Simulation summary

| formula | symmetry | case | method | remark | highest zone-center phonon frequency [cm-1] |
|---|---|---|---|---|---|
| ordered In0.75Ga0.25As0.25Sb0.75 | Pm, #6 | - | SOGGA | without LO-TO splitting | 213 |
| ordered Hf0.5ZrTi0.5N | Pm, #6 | - | SevenNet-l3i5 (machine-learned potential) | without LO-TO splitting | 489 |
| InMgBr2Cl | P4/mmm, #123 | uniaxial strain ε = +3% along [110] | hybrid DFT (HSE06) | without LO-TO splitting | 319 |
| HfAl2 | P6/mmm | - | BLYP | without LO-TO splitting | 370 |